Simulation summary

compound, system, method, remark, ΔGPC relative to isolated reactants (T = 25 °C) [kJ/mol]
"Si–Si bond-breaking reaction of OH⁻ with SiH3-SiH3, a cluster model for silicon, in water", "with 3 extra explicit water molecules and 1 M etchant, via an associative route", ωB97M-V/C-PCM//B3LYP-D4, this method missed its lab check, -77.3
neutral hydrolysis of the Si-N bond in the silicon oxynitride cluster model Si(OSiH3)(NH2)2-NHSiH3 in water, "+3 explicit H2O, pure H2O, associative", ωB97M-V/SMD//B3LYP-D4, this method missed its lab check, -32.9